r²SCAN+rVV10 gives Na₂ScIn₃Te₆ in R3̄m a volume of 29.3 Å3/atom.
G₀W₀@r²SCAN (with r²SCAN's spin-orbit coupling added) gives zinc-blende cadmium telluride a calculated direct QP gap (G₀W₀+SOC) of 1.65 eV and a calculated energy of the minimum direct gap above Eg in G₀W₀ with SO coupling of 0.00 eV.
r²SCAN+rVV10 predicts that TiV₂ in P3̄m1 has a bulk modulus of 122 GPa.
phonons at Γ and the response to a field (r²SCAN+rVV10) gives HgTe₄ in P3₁21 (temperature: 300, bands: hse06, carriers: electrons, doping: 19) a static dielectric constant used in AMSET of 41.4 and an effective POP energy of 11 meV.
GGA-PBEsol predicts that Nb₆InSi in F4₁32 has an ω_log of 16.8 meV, a London penetration depth λL in the clean limit of 127 nm, a clean-limit coherence length of 3 nm, a spread of SC gap Δ(k) over the FS of 22 % and a twice the first moment of the Eliashberg function α²F(ω) of 593 meV².
HSE gives ZnBe₂S₃ in I4̄m2 a calculated minimum direct band gap of 4.31 eV, a density ρ of 3.09 g cm⁻³ and an energy above the convex hull of competing phases of 36 meV/atom.
HSE gives InSbO₄ (indium antimonate) in Cmmm a calculated E_gap of 2.56 eV.
r²SCAN predicts that InAlF4 in Imma has a formation energy from the elements of -3.19 eV per atom.